Computed values

rhombohedral Ba₃La₄O₉ (R3, No. 146) / r²SCAN / ΔHf -3.36 eV/atom
cubic Fe₇InC₂ (Fm3̄m, No. 225) / HSE06 / ΔHf 0.20 eV/atom
monoclinic Sc₆Zr₂O (C2/m, No. 12) / LDA (remark: doubtful: it includes the strain energy of another functional's geometry) / ΔHf -0.70 eV/atom
hexagonal HfCo₆Si₆ (P6/mmm, No. 191) / r²SCAN / ΔHf -0.46 eV/atom
orthorhombic ordered Ba₁.₅Sr₀.₅MgS₂Br₂ (Amm2, No. 38) / PBEsol / ΔHf -2.03 eV/atom
SrMg3C8 (Cm) / PBEsol / ΔHf 0.45 eV/atom
orthorhombic Cr₃Rh₅ (Amm2, No. 38) / r2SCAN+rVV10 / ΔHf -0.05 eV/atom
orthorhombic CaMgSe₂ (Amm2, No. 38) / BLYP (remark: doubtful: it includes the strain energy of another functional's geometry) / ΔHf -1.76 eV/atom
Sc2Hf2Co3 (R-3m) / WC (remark: doubtful: it includes the strain energy of another functional's geometry) / ΔHf -0.30 eV/atom
SrRhAuGa2 (P4/nmm) / MS-B86bl (remark: doubtful: it includes the strain energy of another functional's geometry) / ΔHf -0.68 eV/atom
monoclinic Ti₄TaRu (C2/m, No. 12) / HSE06 (remark: doubtful: it includes the strain energy of another functional's geometry) / ΔHf -0.30 eV/atom
monoclinic V₂MnBr₆ (C2/m, No. 12), free-standing 2D crystal, 1 ML / optB86b-vdW (remark: not the ground state; doubtful: it includes the strain energy of another functional's geometry) / ΔHf -0.98 eV/atom
Cd2SiGePAs3 (P1) / LDA / ΔHf -0.09 eV/atom
monoclinic Mg₃Hf₂TaN₆ (C2/m, No. 12) / r²SCAN / ΔHf -1.52 eV/atom
monoclinic Ag₂CuIn₄ (C2/m, No. 12) / PET-MAD-S 1.6 (machine-learned potential) / ΔHf -0.03 eV/atom
monoclinic HfVS₂Te₂ (P2/m, No. 10) / rev-vdW-DF2 / ΔHf -0.89 eV/atom
cubic Ti₄Ni₃PtGe₄ (P4̄3m, No. 215) / r²SCAN / ΔHf -0.79 eV/atom
hexagonal YZr₃ (P6₃/mmc, No. 194) / r²SCAN / ΔHf 0.06 eV/atom
cubic Fe₃Sn (Fm3̄m, No. 225) / r²SCAN / ΔHf 0.13 eV/atom
monoclinic Sn₅BiSe₆ (C2/m, No. 12) / PBEsol / ΔHf -0.40 eV/atom
rhombohedral Cd₂Zn₅S₅Se₂ (R3m, No. 160) / PET-OMat-S (machine-learned potential) / ΔHf -0.72 eV/atom
Au6Ag5In (Immm) / r²SCAN / ΔHf -0.10 eV/atom
monoclinic ordered Mg₀.₅Hg₀.₅Se (Cm, No. 8) / OFR2 (remark: doubtful: it includes the strain energy of another functional's geometry) / ΔHf -0.75 eV/atom
trigonal Ga₆Al₂N₇P (P3m1, No. 156) / LDA (remark: doubtful: it includes the strain energy of another functional's geometry) / ΔHf -0.77 eV/atom